KV$_2$F$_7$ (space group Cmmm, #65) / PBE+U / maximum local spin moment: 1.910 μ_B
ScPb$_2$NbO$_6$ (space group Pmm2, #25), [010] axis strained by +1.5%, remaining dimensions unchanged / MACE-MPA-0+D3(BJ) (machine-learned potential) / strain energy: 2.082 meV atom⁻¹ / stress along the uniaxial loading direction (positive for tension): 3.092 GPa
SiCO$_4$ (space group P2, #3), under biaxial strain of -1.2% in the (010) plane / DFT-PBEsol / distance from carbon to the furthest atom in its first coordination sphere: 1.426 Å / ε$_{zz}$ (z normal to the (010) plane): 0.784 %
LiMnSeTe (space group Cm, #8), uniaxial strain ε = -3% along [100] / DFT-PBEsol / density of states within about 0.4 eV of the Fermi energy: 0.289 states/eV per atom / maximum local spin moment: 3.859 μ_B / stress along the uniaxial loading direction (positive for tension): -1.046 GPa
Mn$_2$PdZn (space group P4/mmm, #123), under biaxial strain of -1.2% in the (001) plane / DFT-PBE (remark: not the ground state) / ε$_{zz}$ (z normal to the (001) plane): 2.026 %
TiHfO$_4$ (space group F$\bar{4}$3m, #216), under biaxial strain of -0.5% in the (001) plane / DFT (LDA) / strain energy: 0.237 meV atom⁻¹ / mean in-plane normal stress in the tension-positive convention: -0.290 GPa
NaCl-type iron mononitride, using the VN cell parameters / DFT-HSE06 / magnetic moment: 2.28 μB/atom
GeSi$_3$C$_3$Sn (space group P3m1, #156) / GFN1-xTB (tight binding) / density of states within about 0.4 eV of the Fermi energy: 0.110 states/eV per atom
Ag$_5$Cl$_4$Br (space group I4/mmm, #139) / DFT-PBE / theoretical E$_g$: 0.89 eV
KBiTi2O6 (space group Fm-3m) / DFT-r2SCAN / atomic volume: 11.8 Å^3/atom
Hg$_2$B (space group P4$_2$/mnm, #136) / SCAN (remark: doubtful: it includes the strain energy of another functional's geometry) / E$_f$: 0.80 eV atom⁻¹
Ir$_3$Ni$_3$GeSi$_2$ (space group P$\bar{6}$, #174), under biaxial strain of -2.25% in the (0001) plane / DFT-PBE / lattice parameter a: 5.873 Å / c-axis length: 3.791 Å / density: 12.93 g/cm³ / average nearest-neighbor distance: 2.313 Å / shortest Ir–neighbor distance in the first coordination shell: 2.401 Å / distance from iridium to the furthest atom in its first coordination sphere: 2.957 Å
K$_2$CoNiF$_6$ (space group P4/mmm, #123), under biaxial strain of +0.5% in the (001) plane / MACE-MPA-0 (machine-learned potential) / atomic volume: 14.0 Å^3/atom
K$_2$TaNbO$_6$ (space group P4/mmm, #123) / HSE06@PBE / theoretical E$_g$: 3.41 eV [measured: KTa0.5Nb0.5O3 (alloy): band gap = 3.6 eV]
PbCdS$_2$ (space group P4/mmm, #123), under 1.5 GPa pressure / DFT-PBE / density of states within about 0.2 eV of the Fermi energy: 0.137 states/eV per atom
MgZnO$_2$ (space group Cm, #8), uniaxial strain ε = -2% along [100] / DFT-PBE / distance from zinc to the furthest atom in its first coordination sphere: 2.015 Å / mean transverse strain ε$_{trans}$: 0.627 %
NbMoN$_2$ (space group P$\bar{3}$m1, #164) / DFT-PBEsol / lowest optical phonon frequency at Γ (imaginary shown as negative): 198.4 cm^-1
CuCdZnO$_3$ (space group Imm2, #44) / MACE-MPA-0 (machine-learned potential) (remark: doubtful: it relaxed to a cell whose proportions differ from the given one's by over 8%) / bulk elastic modulus: 90 GPa
PtPd$_3$SiGe$_3$ (space group Pm, #6), under biaxial strain of +1% in the (001) plane / MS2 / density of states within about 0.2 eV of the Fermi energy: 0.255 states/eV per atom
In$_3$Ga$_2$P$_5$ (space group I$\bar{4}$m2, #119), uniaxial strain ε = -1.2% along [100] / GFN1-xTB (tight binding) / strain energy: 0.946 meV atom⁻¹ / stress along the uniaxial loading direction (positive for tension): -1.029 GPa
Hg$_2$ZnSTe$_2$ (space group P3m1, #156) / r2SCAN+D3(BJ) (remark: without LO-TO splitting) / highest Γ-point phonon frequency: 260 cm^-1
TaMn$_4$Al$_8$ (space group I4/mmm, #139) / DFT (LDA) / density of states within about 0.4 eV of the Fermi energy: 0.765 states/eV per atom
NbSiC2 (space group P63mc), on the lattice of TiSiC2 / rVV10 / density of states within about 0.2 eV of the Fermi energy: 0.374 states/eV per atom
Co$_4$HfNbSi$_4$ (space group Cmmm, #65), under biaxial strain of +2.4% in the (010) plane / DFT-PBE / distance from hafnium to the furthest atom in its first coordination sphere: 3.042 Å / ε$_{zz}$ (z normal to the (010) plane): -1.860 %
Fe$_2$SiP (space group Pmc2$_1$, #26), ferromagnetically ordered / DFT-PBEsol / density of states within about 0.2 eV of the Fermi energy: 0.729 states/eV per atom / degree of spin polarisation around E$_F$: -45.63 % / maximum local spin moment: 0.723 μ_B
Zn$_2$SnGeO$_6$ (space group R3, #146), under biaxial strain of +2% in the (0001) plane / DFT-PBE / lattice parameter a: 5.319 Å / c-axis length: 13.90 Å / density: 6.117 g/cm³ / average nearest-neighbor distance: 1.989 Å / shortest Zn–neighbor distance in the first coordination shell: 2.019 Å / distance from zinc to the furthest atom in its first coordination sphere: 2.299 Å
Hf3S3Te2Se (space group P31m), -2% uniaxial strain along [11-20] / PBE+D3(BJ) / atomic volume: 24.3 Å^3/atom
strontium titanate (space group P4mm, #99) / r2SCAN+D3(BJ)-ATM / E$_f$: -3.50 eV atom⁻¹ [measured: SrTiO3 (cubic, Pm-3m): formation enthalpy = -1684 kJ/mol]
TiMoCo$_3$Al$_3$ (space group R$\bar{3}$m, #166) / DFT-r2SCAN / magnetic moment: 0.58 μB/atom
TaW2Nb (space group Pmmm) / DFT-r2SCAN / density of states within about 0.2 eV of the Fermi energy: 0.687 states/eV per atom / average Fermi velocity: 6.517 10⁵ m/s
ZrSi$_3$Ge$_4$ (space group P3m1, #156) / DFT (LDA) (remark: doubtful: it includes the strain energy of another functional's geometry) / E$_f$: 0.18 eV atom⁻¹
SnGe3 (space group P3m1) / DFT-PBE / density of states within about 0.2 eV of the Fermi energy: 0.083 states/eV per atom